Computed values

compound  space group  case  theory  remark  result
amorphous HfO2 on monolayer MoS2  -  O atom (bonded to 3 Hf at 1.97 to 2.23 Å; 3.8 Å from the defect's centre; 4.2 Å into the amorphous HfO2 from the interface) at an O vacancy with added F (charge +1; 1.0 Å into the amorphous HfO2 from the interface) in a stack  r²SCAN ΔSCF on HSE06+D3(BJ) geometries  atoms' shifts narrowly missed their lab check; one small model of the interface  O 1s core-electron binding energy shift (ΔCEBE), zeroed at the interior average of the amorphous HfO$_{2}$ film without the defect 0.38 eV
amorphous oxide with a metal composition of In:Ga:Zn = 1:3:2  -  Zn atom (bonded to 4 O at 1.87 to 2.01 Å), melt-quench model no. 8, without defects  r²SCAN with semicore states  such values missed their lab check; a learned potential made the glass  ⁶⁷Zn C_Q -25.5 MHz
a shorted capacitor of polar (Pca21) Hf0.5Zr0.5O2 (111) between Ru(0001) electrodes  -  6 cation planes thick, ordered alloy, hcp Ru strained to fit the film, abrupt single-domain model, polarization counted from cubic fluorite, with Nb in place of the metal of the electrode's first plane at its top interface, polarized toward the top interface, at the interface that the polarization points toward  r²SCAN+rVV10  not checked against measurements; the film became distorted at an interface  interlayer spacing between the last cation layer of the film and the first electrode layer 2.74 angstrom; buckling Δz of the first electrode plane 0.54 angstrom; Bader charge per unit area of the electrode half nearer the interface 2.10 e/nm²; average Bader charge per O atom in the film's outermost O layer -1.37 e; furthest extent of the film's oxygen beyond its last cation layer towards the electrode 1.24 angstrom
amorphous oxide with a metal composition of In:Ga:Zn = 3:1:1  -  O atom (bonded to 3 In; to 4 In without the defect; 3.25 Å from the defect) at an O vacancy holding two H (charge +2; as one H on metal and a hydroxyl; the missing O was bonded to 4 In; nearest metals In at 2.1 Å, In at 2.5 Å, In at 2.6 Å, In at 3.1 Å and In at 3.7 Å)  r2SCAN  not checked against measurements; a learned potential made the glass; without the cell's charged background, about 0.2 eV higher per unit of positive charge; with the core hole its sign may differ  initial-state O 1s core-level binding energy shift relative to the O average in the defect-free film -0.49 eV; initial-state oxygen 1s core-electron binding energy minus that of the same atom without the defect -0.38 eV
gas-phase dissociative electron attachment e⁻ + ZrCl3(hmds) → ZrCl2(hmds) + Cl⁻  -  hmds: bis(trimethylsilyl)amido  ωB97M-V//ωB97X-D3(BJ)  not checked against measurements  0 K thermochemical limit for the reaction 1.38 eV
tungsten on the hafnium site near the a-HfO$_{2}$/1L-WS$_{2}$ interface  -  interface 1, depth 5.7 Å into a-HfO$_{2}$, 6 oxygen neighbors  TASK  one site in one model; the same calculation in HSE06 missed its lab check  defect effective U parameter centered on charge state +1 0.59 eV
monoclinic HfO$_{2}$  P2$_{1}$/c  complex formed by an O monovacancy and a H interstitial defect (V$_{O}$–H$_{i}$), O site with 3 Hf ligands, mean bond length 2.08 Å, net spin moment 1 μB when the charge is +2 and 0 μB when it is +1, metastable geometry at charge +1  r2SCAN  one charge is never the lowest (negative U); the pair isn't bound at some charges; such energies were too low in their lab check  E$_{em}$^vert (e⁻ capture, initial q = +2) 0.41 eV; vertical photoionization energy for electron emission from charge state +1 2.33 eV
Zn$_{2}$SnO$_{4}$ (P$_{4122}$) with 12.5% of the Sn sites occupied by W (1.5×10²¹ cm⁻³)  -  periodic charge-neutral doping, pristine r2SCAN lattice constants  r2SCAN  the same calculation in HSE06 missed its lab check; dopant states pin the Fermi level, so the carrier count is an estimate  spin–orbit coupling (SOC) correction to the optical mass for rigid-band filling of the pure host to the same electron density 0.0 %